First-principles data

| Formula | Case | Method | Remark | Result |
|---|---|---|---|---|
| cubic SrTiO3 (Pm-3m) doped with Nb on 12.5% of the Ti sites (2.1×10²¹ cm⁻³) | periodic neutral impurities, r2SCAN lattice of the undoped host, spin-orbit coupling neglected | LAK on r2SCAN geometries | the same calculation in HSE06 missed its lab check; forms that distort the whole host were lower | Fermi level above the valence band edge 2.888 eV; optical effective mass of the electrons 0.776 m_e; unscreened plasma energy 1.93 eV |
| R3m-structured InGaZnO4 with 7.7×10²⁰ W atoms per cubic centimeter in place of 6.25% of its Ga atoms | Ga and Zn in different layers, q = 0 dopant with periodic images, r2SCAN lattice of the undoped host, site point group 3m, no SOC | LAK on r2SCAN geometries | the same calculation in HSE06 missed its lab check; another form is close in energy, and other methods may prefer it | Fermi level above the valence band edge 2.971 eV; rise of the absorption edge 0.997 eV; optical effective mass of the electrons 0.401 m_e; unscreened plasma energy 1.62 eV |